First-principles data

Calculations on tetrakis(dimethylamido)hafnium adsorbed on a full inhibitor layer of octylphosphonic acid (bound by OctPO3H2 + OH* → PC8H17O3* + H* + H2O; 5.0 per nm²), less one molecule per cell, on a-HfO₂ slab with 6.7 surface OH per nm² (simulation cell cross-section 1.19 nm²) with transition-state theory on optB88-vdW//r²SCAN+rVV10 (remark: not checked against measurements; one patch of a glass that a learned potential made; the reference layer relaxed to a lower form; with estimated vibrations) yield a log10 of the rate coefficient for molecular desorption in s⁻¹ at 150 °C of 7.8, a log10 of the rate coefficient for molecular desorption in s⁻¹ at 250 °C of 10.0 and a log10 of the rate coefficient for molecular desorption in s⁻¹ at 350 °C of 11.4.

With transition-state theory on optB88-vdW//r²SCAN+rVV10, we obtain for the reaction C2H5O* → C2H4 + O* + H* at a full inhibitor layer of ethanol (bound by EtOH → C2H5O* + ½ H2; 6.7 per nm²) on bare TiN(100) slab (simulation cell cross-section 1.78 nm²) (remark: r2SCAN+rVV10 missed its lab check on layers' densities and losses; with estimated vibrations) a log10 of net reaction events per site per second at 150 °C, disregarding competing reactions of -11.6, a log10 of net reaction events per site per second at 250 °C, disregarding competing reactions of -6.9, a log10 of net reaction events per site per second at 350 °C, disregarding competing reactions of -3.7 and a log10 of net reaction events per site per second at 450 °C, disregarding competing reactions of -1.4.